First-principles data

r²SCAN run on orthorhombic Sc2 Se1 Sn1 [No. 59] finished: avg. Bader vol. (Sc) = 12.2 Å3, avg. Bader vol. (Sn) = 36.7 Å3, avg. Bader vol. (Se) = 30.7 Å3
r²SCAN run on cubic Ru2 V1 Zr1 [No. 225] finished: avg. Bader vol. (Zr) = 12.1 Å3, avg. Bader vol. (V) = 10.6 Å3, avg. Bader vol. (Ru) = 19.5 Å3
r2SCAN+rVV10 run on C13H12O2S2 [P-1] finished: avg. Bader vol. (C) = 11.3 Å3, avg. Bader vol. (H) = 6.2 Å3, avg. Bader vol. (O) = 18.0 Å3, avg. Bader vol. (S) = 16.4 Å3
r2SCAN+rVV10 run on triclinic C7H7ClN2S [No. 2] finished: avg. Bader vol. (C) = 10.0 Å3, avg. Bader vol. (H) = 5.1 Å3, avg. Bader vol. (N) = 14.9 Å3, avg. Bader vol. (S) = 32.1 Å3, avg. Bader vol. (Cl) = 30.9 Å3